Calculated properties

## N_O defect in amorphous InGaZnO4, O site, original bond lengths 1.92 Å (Ga) and 1.94, 1.99, 2.06 Å (Zn)
HISS results
remark: a learned potential made the glass; not checked against measurements, and a related check on crystals missed; one site in one model
(-1/+1) charge transition level below the CBM: 1.61 eV
(-1/+1) charge transition level above the VBM: 1.82 eV